| crystal | space group | theory | r2SCAN+SOC band gap [eV] |
|---|---|---|---|
| W2O5I2 | C2/c | r²SCAN with spin-orbit coupling | 0.48 |